Calculated properties

| Crystal | Symmetry | Functional | Theoretical band gap [eV] |
|---|---|---|---|
| tungsten(III) fluoride | No. 12 | r2SCAN+rVV10 | 0.64 |